Computed values

Compound & Symmetry & Case & Functional & Remark & Result \\
\hline
NbWS3Se & Pm, no. 6 & - & HSE06+D3(BJ) & doubtful: it includes the strain energy of another functional's geometry & ΔHf -1.03 eV/atom \\
CoNi2 (0001) surface & P-3m1, no. 164 & 6.0 Å film & WC & - & E_vac − EF 4.84 eV \\